DFT results

Li2Au2SnSb (No. 115); DFT (PBEsol); heat of formation: -0.44 eV/atom
Sr4Al6WO16 (No. 82); r2SCAN meta-GGA; heat of formation: -3.23 eV/atom
sodium lutetium fluoride (No. 143); r2SCAN meta-GGA; heat of formation: -3.95 eV/atom
Sb2TeO8 (No. 14); r2SCAN+rVV10; heat of formation: -1.32 eV/atom
Be2ScSbO6 (No. 148); r2SCAN meta-GGA; heat of formation: -2.65 eV/atom
MoRe3Os4 (No. 187); r2SCAN meta-GGA; heat of formation: -0.05 eV/atom
AlSi7P2 (No. 164); rev-vdW-DF2; heat of formation: -0.10 eV/atom
InAl4BiSb4 (No. 160); HSE06+D3; heat of formation: -0.11 eV/atom
VFe2Al3 (No. 164); r2SCAN meta-GGA; heat of formation: -0.20 eV/atom
BaAl4SnTe8 (No. 5); PBE0; heat of formation: -0.79 eV/atom
Tm2BeB3C2 (No. 26); r2SCAN meta-GGA; heat of formation: -0.57 eV/atom
molybdenum trioxide (No. 193); r2SCAN+U; heat of formation: -1.88 eV/atom [experiment: MoO3 (orthorhombic MoO3 type, Pnma): formation enthalpy = -180.3 kcal/mol (298 K)]
KTlSc3Te6 (C2); DFT (PBEsol); heat of formation: -1.04 eV/atom
Sn4O7 (No. 14); r2SCAN meta-GGA; heat of formation: -1.76 eV/atom
BiSbS3 (No. 12); r2SCAN meta-GGA; heat of formation: -0.33 eV/atom
CuTeCl5 (No. 2); r2SCAN+U+rVV10; heat of formation: -0.70 eV/atom
Zn3Se2Cl2 (No. 115); HSE06 hybrid DFT; heat of formation: -1.04 eV/atom
Nb3VO5 (P21/m); r2SCAN+U; heat of formation: -2.26 eV/atom
Hg2Ta3Se6 (No. 7); r2SCAN+rVV10; heat of formation: -0.76 eV/atom
RaIn4Se7 (No. 31); r2SCAN meta-GGA; heat of formation: -1.00 eV/atom
Na2ZnPbSn4 (No. 9); r2SCAN meta-GGA; heat of formation: -0.15 eV/atom
monoclinic lithium metavanadate (No. 15); r2SCAN meta-GGA; heat of formation: -2.53 eV/atom
Cu2Sn2Si3P6 (No. 121); r2SCAN meta-GGA; heat of formation: -0.12 eV/atom
SbBO3 (No. 7); HSE06 hybrid DFT; heat of formation: -1.84 eV/atom
CaCu2O3 (No. 65); HSEsol; heat of formation: -1.50 eV/atom
HfSe3 (P21/m); rev-vdW-DF2; heat of formation: -1.03 eV/atom
YGeSbTe4 (No. 11); r2SCAN meta-GGA; heat of formation: -0.64 eV/atom
Pt6InSn (No. 123); DFT (PBEsol); heat of formation: -0.40 eV/atom
CaTiNiPtBi2 (I212121); r2SCAN meta-GGA; heat of formation: -0.61 eV/atom
Zr4Ti4Re (No. 146); r2SCAN meta-GGA; heat of formation: -0.05 eV/atom
Tl5SrTiNbSe8 (No. 7); r2SCAN+rVV10; heat of formation: -0.94 eV/atom
Tb5BS4 (No. 87); r2SCAN+rVV10; heat of formation: -2.03 eV/atom